Simulation summary

## ScInN2 (R-3m), (11-20) surface, 9.9 Å film
DFT (PBE) results
calculated band gap: 0.4 eV

## (0001)-oriented D019 Fe3Ga surface (P63/mmc), 8.2 Å thick film
DFT (PBE) results
calculated band gap: 0.0 eV

## ScAlN2 (Pmmn)
HSE06 hybrid DFT results
calculated band gap: 2.0 eV

## WMoO6 (Pmn21), 2D sheet, 2L
r²SCAN+rVV10 results
calculated band gap: 1.6 eV

## Sn3ZnO4 (Pmm2)
mBJ results
calculated band gap: 1.3 eV

## ZrTiNbN3 (Imm2), (010) surface, 4.4 Å film
DFT (PBE) results
calculated band gap: 0.0 eV

## diamond cubic elemental silicon (Fd-3m)
r2SCAN meta-GGA results
calculated band gap: 0.8 eV
measured: band gap = 1.1 eV (bulk)

## (100)-oriented TaNbSe8 surface (P422), 18.0 Å thick film
DFT (PBE) results
calculated band gap: 0.0 eV

## Al2O3 (Pbcn), (010) surface, 9.6 Å film
HSE06 hybrid DFT results
calculated band gap: 4.2 eV
measured: bulk Al2O3 (α, R-3c): band gap = 8.8 eV (direct)

## GeSb2SeTe3 (R3m), sheet, 1 layer
rev-vdW-DF2 results
calculated band gap: 0.3 eV

## fluorite-type SrCl2 (Fm-3m)
DFT (PBE) results
calculated band gap: 5.3 eV
measured: band gap = 7.5 eV

## Sn6Ge2SSe5Te2 (Pm)
HSE06@PBE results
calculated band gap: 0.8 eV

## WMo3SeS5Te2 (Pm)
GW (G0W0 from PBE) results
calculated band gap: 0.9 eV

## (100)-oriented CoGa3 surface (P42/mnm), 9.4 Å thick film
DFT-LDA results
calculated band gap: 0.0 eV
measured: bulk CoGa3 (tetragonal, P42/mnm): band gap = 0 eV (a metal, no gap)

## (001)-oriented monoclinic gallium sesquioxide surface, 16.9 Å thick film
DFT (PBEsol) results
calculated band gap: 1.1 eV
measured: bulk Ga2O3 (β, C2/m): optical gap = 4.7 eV (single crystal, (001) face, UV transmission)

## (010)-oriented α-divanadium pentoxide surface (Pmmn), 17.5 Å thick film
DFT (PBE) results
calculated band gap: 1.0 eV
measured: bulk V2O5 (Pmmn): band gap = 2.3 eV